Simulation summary

YScO₃ (yttrium scandate) (space group Pnma, no. 62), (001) surface plane, 10.8 Å thin film | GGA-PBEsol | surface energy σ: 1.46 J m⁻²